First-principles data

Crystal; Space group; Case; Theory; Result
TlCl2(1 1 2) surface; #88; top layer Cl, then 2 Cl; r²SCAN+rVV10; perpendicular relaxation of the outermost chlorine atoms away from the slab's central plane 0.02 angstrom
NiGa2O4; Imma; (011) surface, ending in half a plane of Ni2Ga over O, from the bulk band edges; r²SCAN+U; valence band maximum below the vacuum level 5.08 eV
Pd3P2S8; P-3m1; -; r²SCAN+rVV10; "single-layer strain on separation from the parent crystal -0.6 %; interlayer spacing in the crystal 7.24 angstrom; shortest interlayer contact 3.53 angstrom"
monoclinic YO2H(0 0 1) surface; -; top layer O, then H; DFT-r2SCAN; scalar surface stress ½ Tr f (positive if tensile) 1.0 N/m
ScCu4Sn; F-43m; (100) surface, ending in half a plane of Sc over 2 Cu; DFT-r2SCAN; scalar surface stress ½ Tr f (positive if tensile) 1.9 N/m
BeCu2SiSe4; #121; substitutional fluorine on the selenium site; r²SCAN with HSE06 band edges; "E(+1/-1) - E_VBM 0.49 eV; E_CBM - E(+1/-1) 1.21 eV"
Sn3SrS4; #6; substitutional iron on the tin site, site 1a: 0.21 0 0.51; r²SCAN+rVV10 with HSE06 band edges; "E(0/-1) - E_VBM 0.94 eV; E_CBM - E(0/-1) 0.14 eV"
MgSeO3; #62; Mg_i migration, ion charge: 2, path: the easiest; HSE06 on a learned potential's paths; Em 0.49 eV